Task: estimate the r2SCAN+rVV10//rev-vdW-DF2 result for the elementary step CCHCHC(C)C* + * → CCHCHCC* + C* on Ru(101̄5) (remark: not checked against measurements).
Answer: reaction energy at infinite separation of the adsorbed species -1.10 eV

Q: What does r2SCAN+rVV10//rev-vdW-DF2 give for SiHN(CH₃)₂* → SiN(CH₃)₂* + H* on Mo(321) (remark: not checked against measurements)?
A: The reaction energy at infinite separation of the adsorbed species is -0.65 eV.